Computed values

When Zr substituting for Sc (site 2 of 2) in LaYSc6 (space group P-6m2) (8.33% Zr) is calculated with r²SCAN+rVV10, the DOS near E_F (about ±0.4 eV) is 1.546 states/eV per atom.

We ran AM05 on Re substituting for Si in SrSiO3 (space group Pm-3m) (1 in 8) (remark: doubtful) and found that its calculated widest gap in the density of states around E_F is 1.282 eV.